Computed values

GaInTe2 in P3m1, thallium substitutional on indium (Tl_In) (site 1 of 4), dopant: Tl, 8.33% | rev-vdW-DF2 | DOS within ~0.4 eV of EF: 0.054 states/eV per atom
Ir7Sc4Ge6 in Im-3m, titanium substitutional on scandium (Ti_Sc), substitution level 1/8 | r2SCAN+SOC | DOS within ~0.4 eV of EF: 0.413 states/eV per atom